crystal & case & theory & length of the new Ge-H bond in the product [Å] \\
\hline
slab of Ge(111) whose top-layer atoms are each capped with one H & etch step (*Ge)GeH(OH)2 + H2O(g) → *GeH + GeH(OH)3(g) (H2O breaking the last Ge-Ge back bond), cell area 1.25 nm² & r2SCAN+rVV10 & 1.54 \\